Simulation summary

1. CuInTe<sub>2</sub>(010) surface (C2/m, No. 12), d<sub>slab</sub> = 4.1 Å: PBE IP 5.3 eV
2. AlGaN2 (R-3m), (10-10) surface, 4.3 Å film: PBE IP 3.9 eV